{"formula": "wurtzite AlN", "sg": "P63mc", "case": "Li on Al's site next to S on N's site, charge +2, spin 3/2, about C3v symmetry, nucleus: N with 4 Al at 1.87 to 1.90 Å, 2.91 Å from the atom with the most spin, mean of 6 alike", "xc": "HSE06", "remark": "the ground state is unsure", "¹⁴N isotropic hyperfine coupling constant [MHz]": 0.78, "nitrogen-14 anisotropic hyperfine parameter (A∥ − a)/2 [MHz]": 0.72, "C_Q(¹⁴N) [MHz]": 0.10, "atomic spin population (Voronoi partitioning) [electrons]": 0.036, "s-projected spin magnetization within the atom's PAW sphere [electrons]": 0.001, "spin-up minus spin-down p occupation in the atom's PAW sphere [electrons]": 0.027}